Simulation summary

Crystal; Functional; Remark; r(Mo···N) of the scissile bond in the transition structure [angstrom]; Transition-state imaginary-mode wavenumber with immobile slab atoms, sign dropped [cm-1]; net charge on the adsorbate at the saddle point (Bader partitioning) [e]; ΔE_ZPE‡ for the forward reaction [eV]
Mo((CH₃)₃CN)Cl₂* → MoCl₂* + (CH₃)₃CN* on Mo(110); rev-vdW-DF2; -; 2.77; 31; -1.56; -0.01
reaction Mo((CH3)3CN)(N(CH3)2)2* → Mo((CH3)3CN)(N(CH3)2)* + N(CH3)2* on Si-terminated tetragonal MoSi2(112); rev-vdW-DF2; the barrier may be too low, as DFT didn't follow the whole path; 3.03; 22; -0.89; -0.05
dissociation step MoO(NH)Cl(ad) → MoOCl(ad) + NH(ad) on β-Mo₂N(001) with mixed Mo/N termination; rev-vdW-DF2; -; 2.71; 94; -1.45; -0.03